Simulation summary

At the r²SCAN level, K2HgBr4 (space group C2/m) shows a highest zone-center phonon frequency of the computed cell of 185.9 1/cm.